DFT results

monoclinic NaY2AgSe4 [No. 10] by PET-OMAD-S+D3(BJ) (machine-learned potential) => bulk modulus 57 GPa
monoclinic BaHfAs2O8 [No. 12] by MACE-MPA-0 (machine-learned potential) => bulk modulus 52 GPa
hexagonal Ti3MgN2 [No. 194] by PBEsol => bulk modulus 139 GPa
RhCu2Mg3 [P4/mmm] by PBEsol => bulk modulus 89 GPa